First-principles data

mullite-type Bi2Al4O9(010) covered by TaN(10-11) (P-6m2) by r2SCAN+rVV10 -> minimum distance across the interface d_min 2.03 angstrom, interfacial dipole shift 0.87 eV
P63/mmc V2AlC(0001) on Pmn21 Ag3AsS4(010) by r2SCAN+rVV10 -> minimum distance across the interface d_min 2.26 angstrom, interfacial dipole shift -0.44 eV
cubic GeTe(100) covered by tetragonal Pt2Si(100) by r2SCAN+rVV10 -> minimum distance across the interface d_min 2.46 angstrom, interfacial dipole shift 0.86 eV
orthorhombic LaInO3(110) covered by bct In(101) by r2SCAN+rVV10 -> minimum distance across the interface d_min 2.18 angstrom, interfacial dipole shift 1.03 eV
trigonal GeO2(10-11) covered by cubic C(110) by r2SCAN+rVV10 -> minimum distance across the interface d_min 1.35 angstrom
tetragonal PtS(101) covered by L12 Ni3Si(100) by r2SCAN+rVV10 -> minimum distance across the interface d_min 2.10 angstrom, interfacial dipole shift -0.05 eV
hexagonal ZnO(11-20) covered by cubic ZrMo2(100) by r2SCAN+rVV10 -> minimum distance across the interface d_min 2.03 angstrom, interfacial dipole shift -1.10 eV
hexagonal AlN(10-10) covered by tetragonal Zr2Ni(101) by r2SCAN+rVV10 -> minimum distance across the interface d_min 2.15 angstrom, interfacial dipole shift 0.18 eV